First-principles data

[rev-vdW-DF2] the reaction CH3CH2CH2CH2* → CH3CH2CH2CH* + H* on Rh(211) (remark: this method missed its lab check): activation energy from the adsorbed reactant = 0.32 eV